Simulation summary

We ran r2SCAN shifted to the HSE06 gap on NaBS2 (sodium metathioborate) (R-3c, no. 167) and found that its onset of direct absorption at 1 per μm is 3.55 eV, its calculated onset above band gap is 0.06 eV, its onset of direct absorption at 10 per μm is 3.97 eV, its direct absorption at 589 nm is 0.00 per μm and its efficiency of an ideal solar cell 0.5 μm thick by direct absorption is 1.0 %.
We ran DFT (r2SCAN) on La4Cu3O4Se4 (I-42m, no. 121) and found that its volume is 19.1 Å³ per atom.
When cubic distrontium silicide is calculated with DFT (r2SCAN), the electrons per atom (filled shells, Si 3p) is 4.5 and the band centre from the valence band top (filled shells, Si 3p) is -0.63 eV.
We ran hybrid DFT (HSE06) on Fe2RuIr6 (P-1, no. 2) and found that its calculated band gap is 0.00 eV.
We ran DFT (r2SCAN) on BaNiAuGa2 (P4/nmm, no. 129) and found that its states at Fermi level with spin-orbit coupling is 0.54 per eV per atom.
When C21H15NS (P-1, no. 2) is calculated with r2SCAN+rVV10, the electron mass (at 2° from a) is 1.5 m_e, the electron mass (at 15° from b) is 5.3 m_e and the electron mass (at 3° from the normal to the ab plane) is 24 m_e.
We ran r2SCAN+rVV10 on C12H10CrO3S (P21, no. 4) and found that its nearest neighbours (H–C) is 1.08 Å, its nearest neighbours (C–O) is 1.16 Å, its nearest neighbours (C–C) is 1.40 Å, its nearest neighbours (Cr–C) is 1.81 Å and its nearest neighbours (C–S) is 1.83 Å.
We ran DFT (r2SCAN) on Li4Au2CdAl (P-4m2) and found that its unscreened plasma energy of free electrons is 6.48 eV, its least unscreened plasma energy over polarisations is 6.03 eV, its lowest plasmon is 3.64 eV, its width of clear window above plasmon is 0.00 eV, its plasmonic quality −ε1/ε2 at 633 nm is 3.4 and its sunlight absorbed by an opaque piece is 17 %.
We ran r2SCAN+rVV10 on V2MoTe6 (C2/m, no. 12) and found that its resistivity times mean free path along worst axis is 518 ×10⁻¹⁶ Ω m².
When CaRu2SiC (Cmcm, no. 63) is calculated with DFT (r2SCAN), the electrons per atom (filled shells, Ru 4d) is 7.4, the band centre from the Fermi level (filled shells, Ru 4d) is -2.92 eV, the electrons per atom (filled shells, Si 3p) is 2.9, the band centre from the Fermi level (filled shells, Si 3p) is -3.48 eV, the electrons per atom (filled shells, C 2p) is 3.1 and the band centre from the Fermi level (filled shells, C 2p) is -4.03 eV.
We ran r2SCAN+rVV10 on CuC6O6S2F4·6H2O (P-1) and found that its net moment is 0.03 μB per atom.
When K2Tb2US6 (C2/m) is calculated with r2SCAN+rVV10, the hole mass (along b) is 36 m_e.